compound & symmetry & case & functional & remark & result \\
\hline
the reaction Sc(MeCp)* → Sc* + (MeCp)* on Al/Sc-terminated Al3Sc(111) & - & - & optB88-vdW//rev-vdW-DF2 & the same calculation in rev-vdW-DF2 missed its lab check; a much lower path may exist; DFT didn't follow the whole path & activation energy from the adsorbed reactant 2.04 eV \\
gaseous Bi(NH2) & - & name: amidobismuth & B2GP-PLYP-D3(BJ)//ωB97X-D3(BJ) & the singlet is spin-contaminated, so the true gap is probably about twice this & electronic energy difference (singlet minus triplet) 0.25 eV \\
gaseous RhCl(CO) & - & name: carbonylchlororhodium & r2SCAN-D4//ωB97X-D3(BJ) & not checked against measurements; a ground state's spin is unsure; an electronic state is unsure & adiabatic ionization energy 9.09 eV \\
gas-phase reaction e + TiH$_{2}$ → TiH + H⁺ + 2e & - & - & r2SCAN-D4//ωB97X-D3(BJ) & not checked against measurements & minimum energy thermochemically required for the reaction at 0 K 16.20 eV \\
bare copper(111) & - & RuO4 adsorbed on a full inhibitor layer of acetic acid (bound by AcOH → C2H3O2* + ½ H2; 6.7 per nm²), simulation cell cross-section 1.48 nm² & rev-vdW-DF2//r2SCAN+rVV10 & not checked against measurements; the adsorbed precursor is ionized, so this holds only at about one per cell & molecular adsorption energy, E(surface + molecule) − E(surface) − E(molecule) -0.73 eV \\
Au cluster (n = 6) deposited on α-cristobalite SiO$_{2}$(101) with 4.9 Q³ (single) silanols per nm² & - & lowest-energy isomer identified, without surface reaction & rev-vdW-DF2 & the same calculation in r2SCAN+rVV10 missed its lab check & −E$_{form}$ per atom of the adsorbed cluster, relative to isolated adatoms (positive = stable) 1.79 eV; detachment energy of one atom to an isolated adatom 2.85 eV; formation energy per metal atom (reference: bulk metal) 1.22 eV; per-atom atomisation energy of the adsorbed cluster into gas-phase atoms, leaving the clean slab 2.15 eV; dissociation energy into adsorbed 4-atom and 2-atom clusters 1.70 eV; dissociation energy into adsorbed 3-atom and 3-atom clusters 3.26 eV \\
gas-phase reaction ZrHCl3 → ZrHCl2 + Cl & - & - & a collision-limit estimate on CCSD(T)//PBE0-D3(BJ) & not checked against measurements & log₁₀ of the upper-bound high-pressure-limit rate coefficient in s⁻¹ at 200 °C -36.9; log₁₀ of the upper-bound high-pressure-limit rate coefficient in s⁻¹ at 300 °C -27.5; log₁₀ of the upper-bound high-pressure-limit rate coefficient in s⁻¹ at 400 °C -20.8 \\
MoOCl$_{4}$* dissociation to MoOCl$_{3}$* + Cl* on O/Mo(110) with 5.3 O atoms/nm² & - & cell cross-section 1.12 nm^2 & rev-vdW-DF2 & this method missed its lab check on clean surfaces' barriers; the layer rearranges into a higher form than its reference, and a lower one may exist & E$_{TS}$ relative to the gas-phase reactant -4.95 eV \\
4H-SiC & P63mc & B on C's site next to interstitial C, 4H polytype, charge -1, on the C site with 4 Si at 1.89 Å, atom: B with 1 C at 1.45 Å and 2 Si at 1.88 to 1.89 Å, part of the defect & PBEsol ΔSCF on r2SCAN geometries & such values missed their lab check, which had only other elements & ΔE$_{B}$(B 1s) relative to B_Si (q = -1) -2.08 eV \\
the aqueous cleavage of the B-F bond of [B(OH)F2-F]⁻ by OH⁻ & - & 3 further explicit waters, etchant at 1 mol/L, dissociative path & B3LYP-D4/C-PCM & this method missed its lab check; continuum solvation is poor at so high a charge & Gibbs free energy rise ΔG (25 °C, between the two barrier-defining points of ωB97M-V) 77.9 kJ mol⁻¹ \\
the reaction WCl* → W* + Cl* on W(110) & - & - & optB88-vdW//rev-vdW-DF2 & the same calculation in rev-vdW-DF2 missed its lab check & activation energy from the adsorbed reactant 0.49 eV \\
SiH2(NHtBu)2 adsorbed on Si0.5Ge0.5(100)-(2×1), with one H on each dimer atom & - & coverage 0.41 × 10¹⁴ cm⁻², molecular state & ωB97M-V//r2SCAN+rVV10 & not checked against measurements; one random arrangement of the alloy & adsorption energy E$_{ads}$ (negative = exothermic) -0.65 eV \\
amorphous phase of In-Ga-Zn-O with 1:4:1 cation stoichiometry & - & O atom (bonded to 3 Ga at 1.89 to 1.97 Å), pristine, quenched model 2 & HSE06 on r2SCAN geometries & such values missed their lab check; a learned potential made the glass & ¹⁷O quadrupole coupling constant (C_Q) 3.55 MHz \\
Zr(NEtMe)4 adsorbed on amorphous Al2O3 with 7.2 OH per nm² & - & coverage 0.45 × 10¹⁴ cm⁻², molecular state & ωB97M-V//r2SCAN+rVV10 & not checked against measurements; one small patch, and a learned potential made the glass; the surface is metastable, as it has a lower form; at best metastable, as a reacted form is lower in r2SCAN+rVV10; a bond of the surface opens & adsorption energy E$_{ads}$ (negative = exothermic) -2.05 eV \\
polar Pca2₁ phase of ZrO$_{2}$ with 6.25 cat.% Y and compensating vacancies on 1.56% of O sites & - & ε$_{xx}$ = ε$_{yy}$ = -3% referred to the polar phase's (111) plane, this phase's own lowest-energy orientation, one SQS realization, Zr$_{30}$Y$_{2}$O$_{63}$ & HSE06 on r2SCAN+rVV10 geometries & not checked against measurements & highest occupied level relative to that of the polar Pca2_1 film, aligned at the anions 0.00 eV; conduction band edge relative to that of the polar Pca21 film, with levels aligned at the anions 0.00 eV \\
gas-phase reaction TeH(NHtBu) → Te + tBuNH2 & - & - & ωB97M-V//PBE0-D3(BJ) & not checked against measurements; the products need a change of spin & enthalpy of activation at 298 K (one step) 146.8 kJ mol⁻¹; single-step Gibbs free energy barrier at 298 K and 1 bar 147 kJ mol⁻¹; single-step Gibbs free energy barrier at 500 K and 1 bar 148 kJ mol⁻¹; single-step Gibbs free energy barrier at 700 K and 1 bar 149 kJ mol⁻¹ \\